Calculated properties

When cubic Ba<sub>2</sub>InTeO<sub>6</sub> (Fm-3m) is calculated with r²SCAN, the interband ε<sub>2</sub> at 3 eV is 0.37 and the interband ε<sub>2</sub> at 5 eV is 0.91.
We ran r²SCAN on AlB2-type NbB<sub>2</sub> and found that its interband ε<sub>2</sub> at 0.5 eV is 58, its interband ε<sub>2</sub> at 0.75 eV is 33, its interband ε<sub>2</sub> at 1 eV is 23, its interband ε<sub>2</sub> at 1.25 eV is 19, its interband ε<sub>2</sub> at 1.5 eV is 18 and its interband ε<sub>2</sub> at 2 eV is 19.